First-principles data

[HSE06] monoclinic zirconium(IV) oxide (P21/c), Pd on the Zr site, charge -1, spin 1/2, about C1 symmetry, nucleus: Zr with 7 O at 2.00 to 2.32 Å, 3.94 Å from the atom with the most spin (remark: hardly checked against measurements for such a metal; the isotropic part is numerically unsure by about 3 MHz; the isotropic part lacks core polarization): isotropic ⁹¹Zr HFCC = -5.90 MHz
[r²SCAN on HSE06 geometries] HfZrO4 (Pc), F on O's site next to Ta on Hf's site, polar orthorhombic phase, Hf and Zr in alternate (001) planes, charge -1, spin 1/2, on the O site with 2 Hf and 2 Zr at a mean 2.19 Å, about C1 symmetry, nucleus: Zr with 7 O at 2.04 to 2.31 Å, 3.17 Å from the atom with the most spin (remark: hardly checked against measurements for such a metal; this charge is never the stable one; the isotropic part is numerically unsure by about 3 MHz; the isotropic part lacks core polarization; in a test radical the isotropic part was over 25% off the all-electron value): isotropic ⁹¹Zr HFCC = 17.1 MHz